DFT results

Al₄N₃P [No. 156] by DFT (PBEsol) => density of states within about 0.4 eV of the Fermi level 0.075 states/eV per atom
NiTeSe [P3m1] by rev-vdW-DF2 => density of states within about 0.4 eV of the Fermi level 0.501 states/eV per atom
VNbTaN₃ [No. 156], neutral antisite Nb on the vanadium sublattice, calculated in a cell of 24 atoms by DFT (PBE) => density of states within about 0.4 eV of the Fermi level 0.134 states/eV per atom
Si₄Ge₃C [No. 215], neutral antisite C on the Si sublattice, calculated in a cell of 32 atoms by GFN1-xTB (tight binding) => density of states within about 0.4 eV of the Fermi level 0.195 states/eV per atom
face-centered cubic ruthenium, substitutional Ni, 1/27 substitution by DFT (r2SCAN) => density of states within about 0.4 eV of the Fermi level 0.995 states/eV per atom
Ni₃CoYB [No. 21] by DFT (PBEsol) (remark: doubtful) => density of states within about 0.4 eV of the Fermi level 0.759 states/eV per atom
Sc5Ta5Ge6 [Pm] by DFT (r2SCAN) => density of states within about 0.4 eV of the Fermi level 0.571 states/eV per atom
ordered SnS₁.₂₅Te₀.₂₅Se₀.₅ [No. 6] by r²SCAN+rVV10 => density of states within about 0.4 eV of the Fermi level 0.109 states/eV per atom